First-principles data

compound & system & theory & remark & result \\
\hline
hydrogenated amorphous silicon carbonitride (SiCN:H) with 21% H (modelled as Si46N32C26H28) & reaction Si-N + HF → Si-F + H-N of one molecule with one Si-N bond, at one 1.79 Å bond picked for a low product, with the attacked Si bonded to 1 H and 3 N, and the leaving N to 3 Si at angles of 89° and 120° to the bond & transition-state theory on r²SCAN+rVV10 & not checked against measurements; the glass is a bond-switching model; this glass's gap and easiest reactions may be those of defects; the highest of 2 saddles; no tunnelling or back reaction & log10 of the rate constant in s⁻¹ (once the molecule is beside the bond, 400 °C) 6.6; log10 of the rate per bond in s⁻¹ (in equilibrium with the gas at 1 bar, 400 °C) 4.6; log10 of the rate constant in s⁻¹ (once the molecule is beside the bond, 900 °C) 9.2; log10 of the rate per bond in s⁻¹ (in equilibrium with the gas at 1 bar, 900 °C) 5.4 \\
low-k organosilicate glass (SiCOH) with a 1:3 CH3:Si ratio (Si$_{30}$C$_{10}$O$_{55}$H$_{30}$ supercell) & one Ne atom, in a ring of 9 Si and 9 O atoms at the bottleneck of a single cell, with a closest contact of 2.27 Å (Ne–H), centered 2.15 Å from the nearest atom in the unperturbed amorphous structure & r²SCAN on r²SCAN+rVV10 geometries & not checked against measurements; the glass is a bond-switching model & barrier to permeation (highest point of the easiest path through the glass, relative to the free gas) 0.13 eV; barrier to diffusion (highest point of the easiest path through the glass, relative to the lowest site) 0.18 eV \\